MgCuO2 in P4mm / LDA (remark: doubtful: it includes the strain energy of another functional's geometry) / E_f: -1.47 eV atom⁻¹